formula & system & method & remark & ¹⁷O quadrupole coupling C_Q (eQV_zz/h) [MHz] & asymmetry parameter of the nuclear quadrupole interaction \\
\hline
amorphous InGaZnO4 & O atom (bonded to 3 Ga; 3.67 Å from the defect) at an O vacancy holding one H (charge -1; as H on metal; the missing O was bonded to 1 In, 2 Ga and 1 Zn; nearest metals Ga at 1.8 Å, Ga at 2.1 Å, In at 2.3 Å, Zn at 2.4 Å and In at 3.7 Å) & r2SCAN & such values missed their lab check; a learned potential made the glass; metals trap two of the electrons, and in HSE06 such forms are almost never as stable as charge +1 & 4.99 & 0.44 \\